{"formula": "ordered Zn0.5Hg0.5Se", "sg": "Cm", "xc": "r²SCAN", "lattice parameter a [Å]": 15.46, "unit cell dimension b [Å]": 4.159, "cell parameter along the c axis [Å]": 7.269, "calculated density [g/cm3]": 6.781, "average nearest-neighbor distance [Å]": 2.512, "angle between the a and c axes of the conventional cell [degrees]": 117.4}